compound; symmetry; system; functional; remark; result
molybdenum mononitride in contact with β-Ga2O3(-201); -; -; r2SCAN with HSE06 band edges; this method failed its lab check; "Schottky barrier to the conduction band 0.11 eV; Schottky barrier to the valence band 4.08 eV"
FrTlMnCl4; P2_1/m, monoclinic; -; r2SCAN + SOC; -; "orbital moment μL of Mn for spins parallel to [1 0 0.38] 0.005 Bohr magnetons; orbital magnetic moment of manganese with spins along the b axis 0.005 Bohr magnetons"
margarite-2M1 (CaAl4Si2O10(OH)2); -; n-type carriers; r2SCAN + SOC; -; "thermopower at 900 K for a doping level of 1e+18 cm⁻³ -530 μV K⁻¹; thermopower at 900 K for a doping level of 1e+19 cm⁻³ -333 μV K⁻¹; thermopower at 900 K for a doping level of 1e+20 cm⁻³ -151 μV K⁻¹"
Ag2HgGeSe2S2; Fmm2; -; r2SCAN+rVV10; -; "principal component of the electric field gradient at the mercury site 15.0 ×10²¹ V/m²; EFG asymmetry parameter η at the Hg site 0.59; absolute value of the nuclear quadrupole coupling constant of mercury 141 MHz; position of the highest-frequency peak in the mercury NQR spectrum 74.4 MHz"
KCuPd2F8; P-1, triclinic; -; r2SCAN shifted to the HSE06 gap; -; "refractive index at 589 nm 1.79; absorption coefficient at 589 nm from direct transitions 14 per μm"
Sr2Ca3Pt2; C2/m, monoclinic; -; r2SCAN; -; "principal component of the electric field gradient at the platinum site 9.21 ×10²¹ V/m²; EFG asymmetry parameter η at the Pt site 0.26"
SrFeTeO6; C2, monoclinic; -; r2SCAN + SOC; -; "Fe orbital magnetic moment (spin quantization axis along [4 0 −3]) 0.001 Bohr magnetons; orbital moment μL of Fe for spins parallel to [0.82 0 1] 0.015 Bohr magnetons"
LaGdV2O8; I-4m2, tetragonal; -; r2SCAN + SOC; -; "MCA constant 0.057 MJ/m³; anisotropy energy E_ani 0.061 meV per magnetic atom"
Sn6TeSe5; C2/m, monoclinic; -; r2SCAN+rVV10; -; "principal component of the electric field gradient at the tellurium site -1.94 ×10²¹ V/m²; EFG asymmetry parameter η at the Te site 0.92"
Ti5Fe4Co; P4/mmm, tetragonal; -; r2SCAN + SOC; -; "MCA constant 0.040 MJ/m³; anisotropy energy E_ani 0.0065 meV per magnetic atom"
Cs8Br3Cl4; C2/m, monoclinic; -; r2SCAN+rVV10 shifted to the HSE06 gap; -; "n(589 nm) at 59° from the a axis 1.35; index of refraction for b-polarized light (589 nm) 1.36; n (λ = 589 nm, E at 14° to c) 1.38"
amorphous Ga–Sb–Se (7 at.% Ga, 17 at.% Sb and 76 at.% Se); -; -; r2SCAN with HSE06's shift; -; "theoretical Tauc bandgap Eg 1.473 eV; refractive index at 1550 nm 2.894"
Cd3BeS4; I-42m; -; r2SCAN; -; "average linear thermal expansion coefficient at 300 K 6.2 10⁻⁶/K; mean αL (300–1000 K) 7.2 10⁻⁶/K; direction-averaged linear thermal expansivity at 300 K from a full quasi-harmonic calculation 6.3 10⁻⁶/K; mean Gruneisen coefficient γ(300 K) 0.75; thermal pressure coefficient at 300 K 1.2 MPa/K; ΔVZP/V_static 0.58 % of volume"
MnPd4Au; C2/m, monoclinic; -; r2SCAN + SOC; -; "orbital moment μL of Mn for spins parallel to [−0.54 0 1] 0.015 Bohr magnetons; orbital magnetic moment of manganese with spins along the b axis 0.015 Bohr magnetons"
CuIn2PS2; I-4m2; -; GW (G0W0 from HSE06); -; "theoretical direct gap Eg^dir 1.17 eV; theoretical SOC-corrected band gap 1.15 eV; theoretical direct gap Eg,dir with spin-orbit coupling included 1.15 eV"
Cs2HgO2; I4/mmm; -; r2SCAN+rVV10; -; "principal component of the electric field gradient at the mercury site -81.8 ×10²¹ V/m²; EFG asymmetry parameter η at the Hg site 0.00"
InV(BF4)F2; P1, triclinic; -; r2SCAN + SOC; -; "MCA constant 0.013 MJ/m³; anisotropy energy E_ani 0.011 meV per magnetic atom"
NdCuS2; P21/c; Mn on Cu's site, in the growth that favours it most; r2SCAN with HSE06 band edges; -; defect formation energy at mid-gap 0.73 eV
DyNbO4; I4_1/a, tetragonal; vanadium-for-Nb substitution, at the defect's most favorable μ limit; r2SCAN with HSE06 band edges; further charges may be stable; defect formation energy at mid-gap 0.30 eV
Mg2AuGa; P2_1/m, monoclinic; 197Au Mössbauer spectroscopy; r2SCAN; -; "quadrupolar splitting for Au 1.98 mm/s; principal component of the electric field gradient at the gold site 18.5 ×10²¹ V/m²; EFG asymmetry parameter η at the Au site 0.23"
zinc germanium phosphide (101) on copper aluminum diselenide (101), coincidence cell 2; -; -; r2SCAN+rVV10; -; interface dipole potential step -0.02 eV
Ir2FeAl; P4/mmm, tetragonal; 193Ir Mössbauer spectroscopy; r2SCAN; -; "quadrupolar splitting for Ir 0.21 mm/s; principal component of the electric field gradient at the iridium site 1.35 ×10²¹ V/m²; EFG asymmetry parameter η at the Ir site 0.00"
Sr2CuAl; Amm2, orthorhombic; -; r2SCAN; -; "plasma frequency 3.01 eV; root-mean-square Fermi velocity 4.99 ×10⁵ m/s; product of resistivity and mean free path 29.3 ×10⁻¹⁶ Ω m²; lowest Drude plasma frequency 1.62 eV; Drude plasma energy (maximum over directions) 4.67 eV; product of resistivity and electron mean free path along the most favourable axis 13.2 ×10⁻¹⁶ Ω m²"
Ba2AuZn4Al3; P-4m2; -; r2SCAN; -; "principal component of the electric field gradient at the gold site 29.2 ×10²¹ V/m²; EFG asymmetry parameter η at the Au site 0.00"
Cu2CdSiSe3S; Cm, monoclinic; N-for-S substitution; DD-RSH-CAM; -; "trap level Et − Ev (0/-) 1.00 eV; trap depth Ec − Et (0/-) 1.19 eV"
Ac2HgF8; C2/m, monoclinic; -; r2SCAN; -; "principal component of the electric field gradient at the mercury site -24.4 ×10²¹ V/m²; EFG asymmetry parameter η at the Hg site 0.17; absolute value of the nuclear quadrupole coupling constant of mercury 228 MHz; position of the highest-frequency peak in the mercury NQR spectrum 115 MHz; EFG asymmetry parameter η at the Ac site 0.36"
SrIr4P3; P4/mmm, tetragonal; 193Ir Mössbauer spectroscopy; r2SCAN; -; "quadrupolar splitting for Ir -1.20 mm/s; principal component of the electric field gradient at the iridium site -7.40 ×10²¹ V/m²; EFG asymmetry parameter η at the Ir site 0.56"
Ti2AlN(0001) on boron carbide (010); -; -; r2SCAN+rVV10; -; interface dipole barrier -0.32 eV
Sr2Pt2Zn; Immm, orthorhombic; -; r2SCAN; -; "principal component of the electric field gradient at the platinum site -33.2 ×10²¹ V/m²; EFG asymmetry parameter η at the Pt site 0.82"
Cd2Os(CN)6; P-31m; at 300 K; r2SCAN; -; "median heat-carrier MFP 35 nm; median group velocity of heat-carrying phonons 2.0 km/s; κ-weighted median phonon relaxation time 16 ps"
ScIr2Ga2; P4/mbm; 193Ir Mössbauer spectrum; r2SCAN; -; "quadrupolar splitting for Ir -2.86 mm/s; principal component of the electric field gradient at the iridium site -18.4 ×10²¹ V/m²; EFG asymmetry parameter η at the Ir site 0.24"
Sr3IrZn3; C2/m, monoclinic; 193Ir Mössbauer spectroscopy; r2SCAN; -; "quadrupolar splitting for Ir -1.39 mm/s; principal component of the electric field gradient at the iridium site -8.65 ×10²¹ V/m²; EFG asymmetry parameter η at the Ir site 0.53"